Computed values

## Sb2S3, freestanding sheet, uniaxially strained by +4.8% along a shortest lattice vector
LDA results
energy relative to the unstrained cell: 13.48 meV/atom
uniaxial stress, positive in tension: 3.453 N/m

## AlScYN3 in P3m1, no. 156
PBE results
electron effective mass: 0.29 m_e

## BiIn in P4/nmm, no. 129
vdW-DF results
density of states within about 0.4 eV of the Fermi level: 0.418 states/eV per atom

## Co7Ir3 in P3m1, no. 156, +1% biaxial strain parallel to (0001)
PBEsol results
calculated band gap: 0.00 eV